Computed values

When Ca5Si3 (I4/mcm) is measured, the density is 2.22 g/cm³ (Cr5B3 type, single crystal, X-ray density). We ran r2SCAN on tetragonal Ca5Si3 [I4/mcm] and found that its D_calc is 2.19 g/cm^3, its signed distance to the hull of all other phases (positive above) is -4 meV per atom, its E_coh is 3.62 eV/atom and its total DOS at the Fermi energy is 0.25 per eV per atom.
When a neutral missing nitrogen atom (VN) in tetragonal Ca2CdN2 [I4/mmm] (N-rich) is calculated with r2SCAN+rVV10, the formation enthalpy is 0.63 eV.
We ran r2SCAN on hydrogen at an interstitial site (H_i) in tetragonal Mg4PrY [P4/nmm] (remark: 4f moments left out) and found that its H binding energy (one added atom) is 0.57 eV, its change in cell volume induced by one extra hydrogen atom is -0.6 Å^3 and its ΔM_tot of the cell on adding one H atom is -0.51 μB.
When monoclinic F10Mg3Zn2 [C2/m] is calculated with a learned potential, on slabs that it relaxed and DFT didn't, the Wulff-averaged surface energy from slabs optimized by a machine learning interatomic potential without DFT relaxation is 0.67 J/m2, the relative area of the predominant {hkl} family on the equilibrium crystal shape (ECS), from MLIP-optimized slabs without DFT reoptimization is 29 %, the flatness of the Wulff polyhedron based on surface slabs relaxed only with a machine-learned force field is 1.29, the Wulff shape elongation (MLIP-relaxed slabs, no DFT relaxation) is 1.11 and the equilibrium morphology sphericity (slabs optimised by ML potential, not by DFT) is 0.92.
We ran r2SCAN on tetragonal AuRh5Zn4 [P4/mmm] and found that its atomic volume is 13.8 A^3/atom.
We ran r2SCAN+rVV10 on monoclinic BrClMn [P2/m] and found that its maximum on-site magnetic moment is 4.44 μB, its saturation magnetic polarisation Js is 0.00 T and its energy by which FM order is favored over the best competing order is -4 meV per magnetic atom.
When a (1 0 0) slab of monoclinic zirconium nitride fluoride [P2_1/c] is calculated with r2SCAN+rVV10, the IE (semilocal DFT) is 5.84 eV and the electron affinity (semilocal DFT) is 3.27 eV.
We ran r2SCAN on cubic AuPbY [F-43m] and found that its D_calc is 10.43 g/cm^3, its signed distance to the hull of all other phases (positive above) is -97 meV per atom, its E_coh is 4.28 eV/atom and its total DOS at the Fermi energy is 0.03 per eV per atom.
When monoclinic Cs4F7Li3 [C2/c] is calculated with r2SCAN, the magnetic moment per atom is 0.00 μ_B/atom.
When tetragonal As2Mo2Sr [I4/mmm] is calculated with r2SCAN, the formation energy per atom is -0.57 eV/atom.
We ran r2SCAN on Ni2Al2Si [P3m1] and found that its D_calc is 5.13 g/cm^3, its signed distance to the hull of all other phases (positive above) is -12 meV per atom, its E_coh is 4.83 eV/atom and its total DOS at the Fermi energy is 0.19 per eV per atom.
When ThRuSn [Pnma] is calculated with r2SCAN, the calculated bandgap is 0.00 eV.
We ran PET-MAD on a (0001) slab of rhombohedral LaNi3 [R-3m] and found that its transition-state energy for N2 dissociation (MLIP energies and geometries) is -0.49 eV, its machine learning force field (MLFF) energy of nondissociative N2 adsorption at MLFF-relaxed geometries is -1.37 eV and its co-adsorption energy of neighbouring N2 fragments from a machine-learning interatomic potential at its own optimised geometries is -1.06 eV.
When rhombohedral Al2B2CdO7 [R32] is calculated with r2SCAN+rVV10, the formation energy per atom is -2.70 eV/atom.
When a (1 2 1) slab of orthorhombic Dy2NiSi2 [Immm] is calculated with r2SCAN, the WF is 3.40 eV.
When tetragonal As2Pd2Sr [I4/mmm] is calculated with r2SCAN, the formation energy per atom is -0.84 eV/atom.
We ran r2SCAN+rVV10 on rhombohedral LiO3Pa [R-3m] and found that its formation energy per atom is -3.43 eV/atom.
When a (2 1 1) slab of cubic AgBaPdSr [F-43m] is calculated with r2SCAN+rVV10, the surface energy σ is 0.69 J/m2.
We ran r2SCAN on Cu: the Cu(111) surface with 1 O and 1 Si added, structure 59f825 and found that its total energy change from the initial state is -0.19 eV.
Experiment gives Pb3(PO4)2 (C2/c) a density of 7.38 g/cm³ (low-temperature monoclinic, single crystal, directly measured density). We ran vdW-DF3-opt2 on monoclinic lead phosphate and found that its D_calc is 7.43 g/cm^3 and its signed distance to the hull of all other phases (positive above) is -13 meV per atom.
We ran r2SCAN+rVV10 on Cs3CdH5 [I4/mcm] and found that its D_calc is 4.01 g/cm^3, its signed distance to the hull of all other phases (positive above) is -7 meV per atom and its E_coh is 2.00 eV/atom.
When the (10-11) surface of ThIr3 [R-3m] is calculated with PBE, the surface energy σ is 1.96 J/m2.
We ran r2SCAN+rVV10 on triclinic HgLu2S4 [P-1] and found that its magnetic moment per atom is 0.00 μ_B/atom.
We ran r2SCAN on ZnSnP14 [Pnma] and found that its magnetic moment per atom is 0.00 μ_B/atom.
When a phosphorus dopant on a sulfur site (PS) in orthorhombic BeS2Zn [Pmc2_1] is calculated with r2SCAN, against HSE06's band edges, the acceptor charge transition level referenced to the VBM is 1.12 eV and the depth of the deepest CTL from the closest band edge is 1.12 eV.
We ran our DFT code (PBEsol) on Ru: the Ru(0001) surface with 4 N added, structure 0a7d54 and found that its total energy change from the initial state is -0.76 eV.
We ran LDA on Sr3MgV2O9 [P-3m1] (compare: mixture) and found that its V0 (LDA) is 11.07 A^3/atom and its formation energy in the local density approximation is -3.122 eV/atom.
When monoclinic lanthanum tritelluride [P2_1/m] is calculated with rev-vdW-DF2, the magnetic moment per atom is 0.00 μ_B/atom.
When SnS grown in a hydrogen ambient (10^−2.5 bar, 300 °C, anion share 1) with Na at a doping level of 10^20.4 cm⁻³ and given a post-growth anneal at 275 °C is calculated with VASP (PBEsol with hybrid band edges) (remark: hydrogen from H2 or its compound with the anion, whichever gives it the lower chemical potential; in holes, at the solubility limit), the base-10 logarithm of the doping limit per cm³ is 19.70.
We ran HSE06 multiphonon and radiative capture coefficients in Shockley-Read-Hall statistics on the Be impurity in a 4 nm Ga17In19N36 layer and found that its log10 of the Shockley–Read–Hall lifetime is -9.45 s.
When monoclinic I6LuRb3 [P2_1/c] is calculated with HSE06, the calculated minimum vertical gap between the valence and conduction bands is 4.84 eV.
When trigonal B5GeV3 [P-3m1] is calculated with a learned potential, on a structure that the potential relaxed and DFT didn't, the volume of the MLFF-optimized structure without DFT optimization is 9.04 A^3/atom, the energy of formation ΔEf from a machine-learned interatomic potential at the geometry optimized with that potential rather than DFT is -0.623 eV/atom and the MLP-predicted formation energy with respect to competing phases for a structure relaxed by the MLP only, without DFT is 51 meV per atom.